formula; symmetry; case; method; remark; result
Pd2AgGa; -; (110) film, about 8 Å thick, with Cd for the outermost Ag; r2SCAN meta-GGA; -; work function 4.44 eV
SrAu4In; F-43m; -; GGA-PBEsol; -; "589 nm reflectivity 65.69 %; 589 nm refractive index 1.901; extinction coefficient κ (λ = 589 nm) 3.708; extinction coefficient κ (λ = 193 nm) 1.496"
Mg2Y3In; No. 123; (110) surface plane, 10.6 Å slab; r2SCAN meta-GGA; -; "average nearest-neighbor distance ⟨dNN⟩ 3.233 Å; film thickness t from the outermost nuclear positions 8.311 Å; minimum distance between any two atoms 3.203 Å"
sulfur trioxide; No. 14; point defect Pd_S, sublattice concentration 1/8; DFT-LDA; doubtful: it includes the strain energy of another functional's geometry; substitutional energy 6.80 eV
Sn2MnTe4; No. 12; -; GGA-PBEsol; -; "lattice parameter a 15.05 Å; lattice parameter b 4.066 Å; unit-cell parameter c 7.347 Å; calculated density 6.592 g cm⁻³; average nearest-neighbor distance ⟨dNN⟩ 2.810 Å; lattice angle β of the conventional cell 115.9 degrees"
Li3OsO4; No. 12; (010) surface plane, 5.8 Å slab; HSE06 hybrid DFT; not the ground state; highest spin magnetic moment among all atomic sites 1.533 μB
MgNi4As2; P42/mnm; neutral Mg-on-Ni antisite, 28-atom cell; r2SCAN meta-GGA; -; N(E) within ~0.4 eV of EF 0.579 states/eV per atom
Hf3Zr3C4N2; No. 164; point defect B_N, sublattice concentration 1/6; GGA-PBEsol; -; N(E) within ~0.4 eV of EF 0.184 states/eV per atom
ZrZn2Al5; P-1; -; BEEF-vdW; -; N(E) within ~0.4 eV of EF 0.313 states/eV per atom
SrTaNO2; Pm; neutral O vacancy (site 2 of 6), 30-atom cell, from the pure elements; HSE06 hybrid DFT; doubtful: it includes the strain energy of another functional's geometry; defect formation energy 6.20 eV
InGaAl2N4; No. 156; point defect O_N (site 7 of 8), sublattice concentration 1/24; r2SCAN meta-GGA; -; "lattice parameter a 3.216 Å; unit-cell parameter c 21.24 Å; average distance from the dopant site to its 4 nearest neighbors 2.077 Å; lattice volume change on a per-atom basis 0.093 %"
CoAg3Cu2; No. 12; (100) surface plane, 8.2 Å slab; GGA-PBEsol; -; magnetization M 0.25 μB/atom